## B2CN2 in Pm
DFT-HSE06 results
computed smallest valence-to-conduction band separation at the same k-point: 1.43 eV

## vacancy-ordered double perovskite cesium hexabromoplatinate
rev-vdW-DF2 results
formation enthalpy: -1.1 eV atom⁻¹

## orthorhombic Lu$_3$NO$_3$ in Cmcm
r2SCAN+rVV10 results
volume: 13 Å³ per atom

## tetragonal ordered Ba$_{1.5}$Ca$_{0.5}$Bi in P4/mmm
DFT-r2SCAN results
magnetization M: 0.0 μ_B/atom

## V2WRu in Fm-3m
DFT-r2SCAN results
bulk modulus K: 268 GPa

## orthorhombic Ba$_2$CdIScTe$_4$ in Cmc2$_1$
DFT-r2SCAN results
volume: 36 Å³ per atom

## rhombohedral AgB$_2$CuS$_4$ in R3
HSEsol results
magnetization M: 0.0 μ_B/atom

## orthorhombic Cl$_4$MnRb in Amm2
r2SCAN+U+rVV10 results
volume: 28 Å³ per atom

## Pr2GeCl2 in P-3m1
DFT-PBE results
remark: 4f levels left out
computed energy gap: 0.1 eV

## hexagonal Co$_3$Ti$_2$V in P6$_3$/mmc
DFT-PBEsol results
crystal density: 7.27 g/cm3
total DOS at the Fermi energy: 1.48 per eV per atom

## orthorhombic Mo$_2$N$_3$V in Pmn2$_1$
DFT-PBE results
magnetization M: 0.0 μ_B/atom

## orthorhombic BiHgK in Pnma
DFT (LDA) results
volume: 30 Å³ per atom

## SrHfSiO5 in C2/c, temperature: 1200
PET-MAD corrected by r2SCAN results
linear thermal expansivity α averaged over 300–1200 K in molecular dynamics with a DFT-corrected ML force field: 6.5 10⁻⁶/K
difference between the largest and smallest axial thermal expansion coefficients over 300–1200 K from molecular dynamics with a DFT-corrected potential: 4.5 10⁻⁶/K
magnitude of the mean linear thermal expansion coefficient from 300 to 1200 K: 6.5 10⁻⁶/K

## tetragonal BiOCl in P4/nmm
GW (G0W0 from HSE06) results
computed energy gap: 4.3 eV
experimental value: band gap 3.2 eV (approximate value)

## orthorhombic AuInK$_2$ in Cmcm
DFT-r2SCAN results
magnetization M: 0.0 μ_B/atom

## La5Pt2Ge in I4/mcm, no spin
DFT-PBE results
volume: 28 Å³ per atom

## Cs2NaScH6 in Fm-3m
DFT-HSE06 results
computed smallest valence-to-conduction band separation at the same k-point: 4.22 eV

## rhombohedral C$_2$Mn$_3$N$_4$O in R3m
DFT-r2SCAN results
volume: 12 Å³ per atom

## triclinic Cu$_3$Fe$_5$S$_9$ in P1
DFT-r2SCAN results
crystal density: 3.92 g/cm3
E$_{coh}$: 4.13 eV atom⁻¹

## triclinic LiMoO$_2$ in P$\bar{1}$
r2SCAN+U results
formation enthalpy: -1.9 eV atom⁻¹

## cubic AgAuCs$_2$ in Fm$\bar{3}$m
r2SCAN+rVV10 results
crystal density: 6.13 g/cm3
signed distance to the hull of all other phases (positive above): 84 meV atom⁻¹
E$_{coh}$: 2.21 eV atom⁻¹

## monoclinic BaFe$_4$S$_5$ in C2/m
DFT-r2SCAN results
crystal density: 3.70 g/cm3
signed distance to the hull of all other phases (positive above): 43 meV atom⁻¹
E$_{coh}$: 4.46 eV atom⁻¹

## cubic FeIrTi$_2$ in Fm$\bar{3}$m
DFT-r2SCAN results
largest atomic magnetic moment: 1.97 Bohr magnetons
saturation magnetic polarisation J$_s$: 0.18 T
magnitude of the spin polarisation of the Fermi-level density of states: 52 %
energy of the lowest non-ferromagnetic order relative to the ferromagnetic state: 38 meV per magnetic atom

## RbPaS3 in Pm-3m
r2SCAN+rVV10 results
shear elastic modulus: 34 GPa
E-modulus: 88 GPa